Simulation summary

We ran r²SCAN+rVV10 on intermetallic CoIn2 (011) in #70 and found that its specific surface energy is 0.95 J/m^2.
When the (211) surface of Y4Ge3 in I-43d is calculated with the study of adsorption in BEEF-vdW (on RPBE's structures), the BEEF-vdW ensemble spread of the O* binding energy is 0.41 eV.
When the (101) surface plane of silver tin telluride AgSn2Te3 in #71 is calculated with r²SCAN+rVV10, the specific surface energy is 0.49 J/m^2.
We ran r²SCAN+rVV10 on the thallium hafnium oxide Tl2HfO3 in #11 and found that its computed band-gap energy is 1.74 eV.